## Ge2SnSiO8 (space group P-1)
AM05 results
remark: doubtful: it includes the strain energy of another functional's geometry
E_mix (ref. GeSiO4 and GeSnO4, both P21/c): 36.71 meV atom⁻¹